DFT results

ordered W0.5Mo0.5Si (P-6m2) was studied in r²SCAN, where its calculated band-gap energy equals 0.00 eV.

IrRhCdGa (F-43m) was studied in LDA+SOC, where its DOS within ~0.2 eV of EF equals 0.311 states/eV per atom and its Fermi velocity averaged over the Fermi surface equals 7.001 10⁵ m/s.

Ga5P3Se3 (Pmm2) was studied in PET-OMAD-S (machine-learned potential), where its formation enthalpy equals -0.47 eV atom⁻¹.

MgNb2O6 (C2/m) was studied in HLE17, where its directional harmonic mean hole mass ⟨1/mh*⟩⁻¹ equals 2.693 m₀.